Calculations on B2 AlSc (No. 221) (+3% (111) biaxial strain) with DFT-PBE (remark: without LO-TO splitting) yield a highest zone-center phonon frequency of 281 cm-1.